Within LDA, the Mg$_{In}$ defect (next to 9 In) in In$_8$Co (P31m, trigonal) (substitution level 1/24) is found to have a mean density of states in a window of roughly ±0.4 eV centred on E$_F$ of 0.554 states/eV per atom.
Within r2SCAN+rVV10, the Bi$_{Zr}$ defect (site 2 of 2) in CrZr$_3$Se$_6$ (R$\bar{3}$, rhombohedral) (substitution level 1/9) is found to have a mean density of states in a window of roughly ±0.4 eV centred on E$_F$ of 0.407 states/eV per atom, a spin polarisation in the vicinity of the Fermi level of 16.13 %, a M$_{tot}$ per cell of 13.41 μB and a max. atomic spin moment m$_s$ of 3.894 μB.
Within HISS, the Cu$_{Sn}^{×}$ defect (site 1 of 2) in Sn$_2$NiCu$_3$Ag$_2$ (Pmm2, orthorhombic) (32-atom supercell) is found to have a mean density of states in a window of roughly ±0.4 eV centred on E$_F$ of 0.263 states/eV per atom.
The Os$_{Fe}$ defect in FeTiO$_4$ (I$\bar{4}$m2, tetragonal) (substitution level 1/5) was studied in r²SCAN (remark: doubtful), where its mean density of states in a window of roughly ±0.4 eV centred on E$_F$ equals 0.186 states/eV per atom, its spin polarisation in the vicinity of the Fermi level equals -9.05 %, its M$_{tot}$ per cell equals 16 μB and its max. atomic spin moment m$_s$ equals 3.653 μB.